alpha-W₂C (P3̄m1) (+1.6% equibiaxial strain in (0001)) was studied in r2SCAN meta-GGA, where its density of states within about 0.2 eV of the Fermi level equals 0.438 states/eV per atom, its mean Fermi velocity equals 7.198 10⁵ m/s, its energy relative to the unstrained cell equals 8.921 meV/atom and its mean in-plane stress, positive in tension equals 7.162 GPa.